Simulation summary

We ran DFT-PBEsol on As3 Cd2 Sb1 Sn2 (space group No. 5) and found that its modulus of rigidity (Hill average) is 22.03 GPa, its Hill-averaged Young's modulus is 57.81 GPa, its Poisson's ratio (Hill) is 0.312, its aggregate compressional wave velocity V<sub>P</sub> is 3.759 km s⁻¹, its transverse elastic wave velocity in the polycrystal is 1.965 km s⁻¹ and its Debye temperature (elastic) is 212.0 K.
We ran PET-MAD-S 1.6 (machine-learned potential) on Cl6 Hg1 Pd1 Tl2 (space group No. 12) and found that its modulus of rigidity (Hill average) is 6.30 GPa, its Hill-averaged Young's modulus is 16.55 GPa, its Poisson's ratio (Hill) is 0.314, its aggregate compressional wave velocity V<sub>P</sub> is 2.090 km s⁻¹, its transverse elastic wave velocity in the polycrystal is 1.088 km s⁻¹ and its Debye temperature (elastic) is 118.0 K.
When K4Li4Se3S (space group I4mm) is calculated with DFT-PBEsol, the modulus of rigidity (Hill average) is 16.86 GPa, the Hill-averaged Young's modulus is 41.84 GPa, the highest Gamma-point phonon wavenumber of the calculated cell is 388.5 cm⁻¹, the mixing enthalpy with respect to P4/nmm KLiSe and P4/nmm KLiS is 3.290 meV atom⁻¹, the Poisson's ratio (Hill) is 0.241 and the aggregate compressional wave velocity V<sub>P</sub> is 4.268 km s⁻¹.
We ran PET-OMat-S (machine-learned potential) on LaMgPtGe2 (space group I-4m2) and found that its modulus of rigidity (Hill average) is 48.33 GPa, its Hill-averaged Young's modulus is 122.9 GPa, its elastic modulus C<sub>11</sub> is 147.8 GPa, its elastic modulus C<sub>12</sub> is 54.64 GPa, its elastic modulus C<sub>13</sub> is 63.65 GPa and its elastic modulus C<sub>33</sub> is 148.8 GPa.
When Sr2TlInBr2Cl4 (space group P1) is calculated with MACE-MPA-0 (machine-learned potential), the modulus of rigidity (Hill average) is 6.15 GPa, the Hill-averaged Young's modulus is 16.29 GPa, the highest Gamma-point phonon wavenumber of the calculated cell is 203.7 cm⁻¹, the mixing enthalpy with respect to R3 Sr<sub>2</sub>TlInBr<sub>6</sub> and R3 Sr<sub>2</sub>TlInCl<sub>6</sub> is 0.612 meV atom⁻¹, the Poisson's ratio (Hill) is 0.324 and the aggregate compressional wave velocity V<sub>P</sub> is 2.565 km s⁻¹.
We ran PET-MAD-S 1.6 (machine-learned potential) on InGa3PSb3 (space group Amm2) and found that its modulus of rigidity (Hill average) is 26.14 GPa, its Hill-averaged Young's modulus is 66.56 GPa, its Poisson's ratio (Hill) is 0.273, its calculated Vickers hardness (empirical relation) is 3.947 GPa, its aggregate compressional wave velocity V<sub>P</sub> is 3.976 km s⁻¹ and its transverse elastic wave velocity in the polycrystal is 2.221 km s⁻¹.
When Be1 Cu2 S1 Se3 Sn1 (space group No. 1) is calculated with DFT-PBEsol, the modulus of rigidity (Hill average) is 31.35 GPa, the Hill-averaged Young's modulus is 82.31 GPa, the highest Gamma-point phonon wavenumber of the calculated cell is 507.2 cm⁻¹, the mixing enthalpy with respect to I-4 BeCu<sub>2</sub>SnSe<sub>4</sub> and I-4 BeCu<sub>2</sub>SnS<sub>4</sub> is 2.536 meV atom⁻¹, the Poisson's ratio (Hill) is 0.313 and the aggregate compressional wave velocity V<sub>P</sub> is 4.630 km s⁻¹.
We ran GFN1-xTB (tight binding) on Al4PAs2Sb (space group I-4) and found that its modulus of rigidity (Hill average) is 27.60 GPa, its Hill-averaged Young's modulus is 73.18 GPa, its elastic modulus C<sub>11</sub> is 94.58 GPa, its elastic modulus C<sub>12</sub> is 58.74 GPa, its elastic modulus C<sub>13</sub> is 58.13 GPa and its elastic modulus C<sub>33</sub> is 91.57 GPa.
We ran PET-OMat-S (machine-learned potential) on MgGa2S3Te (space group P1) and found that its modulus of rigidity (Hill average) is 19.09 GPa, its Hill-averaged Young's modulus is 48.50 GPa, its highest Gamma-point phonon wavenumber of the calculated cell is 329.5 cm⁻¹, its Poisson's ratio (Hill) is 0.270, its aggregate compressional wave velocity V<sub>P</sub> is 4.095 km s⁻¹ and its transverse elastic wave velocity in the polycrystal is 2.299 km s⁻¹.
When Mg1 Pb1 Se3 Sn1 (space group No. 156) is calculated with PET-MAD-S 1.6 (machine-learned potential), the modulus of rigidity (Hill average) is 26.89 GPa, the Hill-averaged Young's modulus is 69.08 GPa, the elastic modulus C<sub>11</sub> is 82.44 GPa, the elastic modulus C<sub>12</sub> is 34.26 GPa, the elastic modulus C<sub>13</sub> is 40.42 GPa and the elastic modulus C<sub>33</sub> is 86.29 GPa.
When Cd2 Hg1 Se4 Zn1 (space group No. 8) is calculated with PET-MAD-S 1.6 (machine-learned potential), the modulus of rigidity (Hill average) is 17.11 GPa, the Hill-averaged Young's modulus is 46.04 GPa, the highest Gamma-point phonon wavenumber of the calculated cell is 196.8 cm⁻¹, the mixing enthalpy with respect to Cm CdHgSe<sub>2</sub> and Cm ZnCdSe<sub>2</sub> is 6.148 meV atom⁻¹, the Poisson's ratio (Hill) is 0.345 and the aggregate compressional wave velocity V<sub>P</sub> is 3.445 km s⁻¹.
When Fe3 Ga2 Ni3 (space group No. 69) is calculated with PET-OMat-S (machine-learned potential) (remark: doubtful: it relaxed to a cell whose proportions differ from the given one's by over 8%), the modulus of rigidity (Hill average) is 53.90 GPa, the Hill-averaged Young's modulus is 143.4 GPa, the highest Gamma-point phonon wavenumber of the calculated cell is 286.9 cm⁻¹, the mixing enthalpy with respect to Pm-3m Fe<sub>3</sub>Ga and Pm-3m Ni<sub>3</sub>Ga is 38.09 meV atom⁻¹, the Poisson's ratio (Hill) is 0.330 and the aggregate compressional wave velocity V<sub>P</sub> is 5.021 km s⁻¹.
When Cu3 Ir1 Pt2 (space group No. 123) is calculated with MACE-MPA-0 (machine-learned potential), the modulus of rigidity (Hill average) is 64.06 GPa, the Hill-averaged Young's modulus is 172.3 GPa, the elastic modulus C<sub>11</sub> is 317.0 GPa, the elastic modulus C<sub>12</sub> is 102.4 GPa, the elastic modulus C<sub>13</sub> is 161.2 GPa and the elastic modulus C<sub>33</sub> is 202.4 GPa.
When Ca4 N4 Sn1 (space group No. 2) is calculated with DFT-PBEsol, the modulus of rigidity (Hill average) is 41.23 GPa, the Hill-averaged Young's modulus is 107.3 GPa, the Poisson's ratio (Hill) is 0.301, the aggregate compressional wave velocity V<sub>P</sub> is 6.188 km s⁻¹ and the transverse elastic wave velocity in the polycrystal is 3.301 km s⁻¹.
When GeSi3O8 (space group P2/m) is calculated with DFT-r2SCAN, the modulus of rigidity (Hill average) is 202.9 GPa, the Hill-averaged Young's modulus is 495.4 GPa, the Poisson's ratio (Hill) is 0.221, the aggregate compressional wave velocity V<sub>P</sub> is 10.84 km s⁻¹ and the transverse elastic wave velocity in the polycrystal is 6.485 km s⁻¹.
When Hf2 In1 Ti1 (space group No. 123) is calculated with PET-MAD-S 1.6 (machine-learned potential), the modulus of rigidity (Hill average) is 47.36 GPa, the Hill-averaged Young's modulus is 121.6 GPa, the elastic modulus C<sub>11</sub> is 171.5 GPa, the elastic modulus C<sub>12</sub> is 31.66 GPa, the elastic modulus C<sub>13</sub> is 74.09 GPa and the elastic modulus C<sub>33</sub> is 139.6 GPa.
When CuIr2 (space group P-3m1) is calculated with PET-OMat-S (machine-learned potential), the modulus of rigidity (Hill average) is 135.4 GPa, the Hill-averaged Young's modulus is 346.3 GPa, the elastic modulus C<sub>11</sub> is 506.0 GPa, the elastic modulus C<sub>12</sub> is 176.3 GPa, the elastic modulus C<sub>13</sub> is 142.3 GPa and the elastic modulus C<sub>33</sub> is 426.0 GPa.
We ran PET-MAD-S 1.6 (machine-learned potential) on Ti2PtCuAl4 (space group Amm2) and found that its modulus of rigidity (Hill average) is 58.75 GPa, its Hill-averaged Young's modulus is 152.1 GPa, its Poisson's ratio (Hill) is 0.294, its aggregate compressional wave velocity V<sub>P</sub> is 5.714 km s⁻¹, its transverse elastic wave velocity in the polycrystal is 3.083 km s⁻¹ and its Debye temperature (elastic) is 410.7 K.
We ran r2SCAN+D3(BJ) on Ag1 Br2 Cl2 Cu1 (space group No. 5) (remark: not the ground state; doubtful) and found that its modulus of rigidity (Hill average) is 8.32 GPa, its Hill-averaged Young's modulus is 21.71 GPa, its highest Gamma-point phonon wavenumber of the calculated cell is 289.7 cm⁻¹, its mixing enthalpy with respect to P2/m AgBrCl and P2/m CuBrCl is -4.998 meV atom⁻¹, its Poisson's ratio (Hill) is 0.305 and its aggregate compressional wave velocity V<sub>P</sub> is 2.575 km s⁻¹.
When Ca1 N1 Ni1 P1 (space group No. 129) is calculated with MACE-MPA-0 (machine-learned potential), the modulus of rigidity (Hill average) is 67.11 GPa, the Hill-averaged Young's modulus is 168.5 GPa, the elastic modulus C<sub>11</sub> is 181.1 GPa, the elastic modulus C<sub>12</sub> is 45.66 GPa, the elastic modulus C<sub>13</sub> is 90.27 GPa and the elastic modulus C<sub>33</sub> is 257.4 GPa.
We ran SevenNet-0+D3(BJ) (machine-learned potential) on Nb1 O4 Sc1 (space group No. 14) and found that its modulus of rigidity (Hill average) is 77.29 GPa, its Hill-averaged Young's modulus is 204.8 GPa, its highest Gamma-point phonon wavenumber of the calculated cell is 791.5 cm⁻¹, its Poisson's ratio (Hill) is 0.325, its aggregate compressional wave velocity V<sub>P</sub> is 8.044 km s⁻¹ and its transverse elastic wave velocity in the polycrystal is 4.097 km s⁻¹.
When Au1 Ba2 Ca1 Sr1 (space group No. 123) is calculated with PET-OMat-S (machine-learned potential), the modulus of rigidity (Hill average) is 9.50 GPa, the Hill-averaged Young's modulus is 24.06 GPa, the elastic modulus C<sub>11</sub> is 35.40 GPa, the elastic modulus C<sub>12</sub> is 5.01 GPa, the elastic modulus C<sub>13</sub> is 10.64 GPa and the elastic modulus C<sub>33</sub> is 30.71 GPa.
We ran PET-OMat-S (machine-learned potential) on Cr3 Rb3 S5 Te1 (space group No. 8) and found that its modulus of rigidity (Hill average) is 26.82 GPa, its Hill-averaged Young's modulus is 67.66 GPa, its highest Gamma-point phonon wavenumber of the calculated cell is 300.8 cm⁻¹, its mixing enthalpy with respect to R3m RbCrS<sub>2</sub> and R3m RbCrTe<sub>2</sub> is 33.01 meV atom⁻¹, its Poisson's ratio (Hill) is 0.261 and its aggregate compressional wave velocity V<sub>P</sub> is 4.482 km s⁻¹.
When BaCaAu2Ag2 (space group P-3m1) is calculated with SevenNet-l3i5 (machine-learned potential), the modulus of rigidity (Hill average) is 13.75 GPa, the Hill-averaged Young's modulus is 37.63 GPa, the elastic modulus C<sub>11</sub> is 88.05 GPa, the elastic modulus C<sub>12</sub> is 59.43 GPa, the elastic modulus C<sub>13</sub> is 26.22 GPa and the elastic modulus C<sub>33</sub> is 55.35 GPa.